LaScGa6 [P4/mmm, #123], neutral Sc vacancy (VSc), 32-atom supercell
functional: DFT-PBEsol
density of states within about 0.4 eV of the Fermi energy: 0.470 states/eV per atom

Pt5Ni3Ge7Si [Pm, #6]
functional: rev-vdW-DF2
density of states within about 0.4 eV of the Fermi energy: 0.321 states/eV per atom

TiHf2PtSe8 [P2/m, #10]
functional: r2SCAN+D3(BJ)
mass per unit volume: 7.236 g cm⁻³
average nearest-neighbor distance ⟨dNN⟩: 2.571 angstrom
lattice constant a: 6.267 angstrom
lattice constant b: 3.693 angstrom
c-axis lattice parameter: 12.21 angstrom
conventional unit cell angle β: 90.64 °

Fr2PtCl6 [Fm-3m, #225]
functional: hybrid DFT (HSE06)
calculated largest eigenvalue gap in the neighborhood of the Fermi level: 3.478 eV
calculated highest occupied to lowest unoccupied eigenvalue gap: 3.478 eV

ZrSnS4 [P2_1, #4]
functional: DFT-PBEsol
hole effective mass (harmonic mean over directions): 1.172 m0
Hill shear modulus: 28.80 GPa
VRH-averaged elastic modulus E: 76.88 GPa
isotropic Poisson ratio (VRH): 0.335
polycrystalline longitudinal sound velocity: 5.152 km s⁻¹

MoPt2 [Immm], (100) surface, 8.2 Å film
functional: hybrid DFT (HSE06)
calculated band gap Eg: 0.00 eV

CsVCl6 [C2/m, #12], (010)-oriented surface, slab thickness = 17.2 Å
functional: HSE03
IP: 7.85 eV

Rb2CaCl2I2 [I4/mmm, #139]
functional: PET-MAD-S 1.6 (machine-learned potential)
remark: without LO-TO splitting
top zone-centre optical mode: 281 cm⁻¹